Computed values

formula  symmetry  case  theory  remark  result
Tb2NiBi4  P-4m2  -  r2SCAN+rVV10  -  V/N 26.6 Å^3/atom
Ca2P2S6  P2_1/c  -  HSE06  -  calculated smallest valence-to-conduction band separation at the same k-point 4.28 eV
TiMoN2(001) slab  Pmmn  -  r²SCAN  on (001), with the saddle 0.18 eV below the gas  energy barrier for dissociating gaseous H2O on the surface (r²SCAN) 0.00 eV
Ti3Mn2Rh(0001) slab  P-3m1  -  r²SCAN  -  vacuum work function 3.77 eV
ThPtSi(105) slab  I4_1md  -  r²SCAN  -  surface energy 1.58 J/m^2
Ir3Si2(10-12) slab  P-3m1  -  LDA  -  surface energy 2.51 J/m^2
ScPt2In2  Pmmn  -  r²SCAN  -  net magnetic moment μ 0.00 μB/atom
FeAs3O9(133) slab  Cc  -  r2SCAN+U  perhaps lowered by a distortion  surface energy 0.87 J/m^2
Hf4O(131) slab  Cmce  -  r²SCAN  -  surface energy 2.21 J/m^2
HfTi2Al5  I4/mmm  -  r²SCAN  -  elongation of the crystal's equilibrium form 1.04; degree of flatness of the equilibrium particle shape 1; area-weighted mean surface energy from the Wulff construction 1.81 J/m^2; energy of formation for a particle 5 nanometres in size -0.227 eV/atom; equilibrium morphology sphericity 0.94
GaGeO3  P-31m  -  HSE06  -  calculated smallest valence-to-conduction band separation at the same k-point 4.03 eV; calculated electronic band gap E_g with SOC included 3.93 eV
Nb3Ga2  P4/mbm  -  r²SCAN  -  density ρ 8.30 g/cm3; decomposition energy ΔE_d (compound minus competing phases) -34 meV atom⁻¹; atomisation energy per atom 5.44 eV/atom; N(E_F) 0.37 per eV per atom
CaLu2Co9  R-3m  -  r²SCAN  -  minimum swap energy ΔE_swap over pairs of unlike atoms 0.18 eV
Ga2GeS  I-42d  -  the study of doping limits (r2SCAN+rVV10, against HSE06's band edges)  -  E_pin(p-type) − E_VBM 0.21 eV; E_C − E_F at the n-type doping limit 0.35 eV
CaIrO3(010) slab  Pnma  -  RPBE  -  RPBE-calculated adsorption energy E_ads for CO -1.727 eV
Ti16N15  Im-3m  no spin  r²SCAN  -  density ρ 5.35 g/cm3; atomisation energy per atom 6.64 eV/atom; N(E_F) 0.471 per eV per atom
Gd2BiO2  I4/mmm  -  r2SCAN+rVV10  -  elastic shear modulus 37 GPa; Young's modulus E 96 GPa
K2Sn2Se5(13-2) slab  C2/c  -  r2SCAN+rVV10  -  surface energy 0.30 J/m^2
HgPt2S3  R-3m  -  HSE06  -  calculated electronic band gap 0.08 eV
Cu3VSe4  P-43m  (211) surface  r²SCAN  may be polar  surface energy 0.65 J/m^2
CaAuBi  F-43m  -  r²SCAN  -  elastic shear modulus 27.4 GPa; Young's modulus E 71.1 GPa
Hf4GeC2(131) slab  Cmcm  -  r2SCAN+rVV10  -  surface energy 2.39 J/m^2
Y15ScAu16  Fm-3m  -  r²SCAN  -  net magnetic moment μ 0.00 μB/atom
MgB2O4  P2_1/c  ion: Cu, by: interstitial, directions: 1  r2SCAN (on a learned potential's structures, which DFT didn't relax again where its forces were small, with any size correction from that potential's own relaxations)  -  interstitial Cu migration barrier along the lowest-energy path 2.069 eV
YFe4Ge2  Pnnm  -  r²SCAN  -  net magnetic moment μ 1.40 μB/atom
AgW7Se16  Cm  -  r2SCAN+rVV10  -  density ρ 8.67 g/cm3; decomposition energy ΔE_d (compound minus competing phases) 136 meV atom⁻¹; atomisation energy per atom 4.79 eV/atom; N(E_F) 0.21 per eV per atom
V6Mo5Ir  Immm  -  r²SCAN  -  density ρ 9.56 g/cm3; decomposition energy ΔE_d (compound minus competing phases) 7 meV atom⁻¹; atomisation energy per atom 5.55 eV/atom; N(E_F) 0.51 per eV per atom
SrAu2Al3(11-3) slab  C2/m  -  RPBE  -  RPBE-calculated chlorine adsorption energy ΔE_Cl* -1.77 eV; RPBE-calculated adsorption energy E_ads for OH -1.32 eV; difference in adsorption energy (Cl minus OH) calculated with the RPBE functional -0.451 eV
Ca2Rh2As  Fdd2  -  r²SCAN  -  net magnetic moment μ 0.00 μB/atom
ZrCuSi(010) slab  Pnma  -  RPA, on RPBE's structures  -  E_ads^RPA(CO) -1.39 eV
NaMn6(P3O10)(P2O7)2  P2_1/m  V(O)^{×} defect, O-rich  r2SCAN+U  -  formation energy E_f 4.37 eV
Tl2Hg5Te8  I-4m2  -  r2SCAN+rVV10  -  minimum swap energy ΔE_swap over pairs of unlike atoms 0.03 eV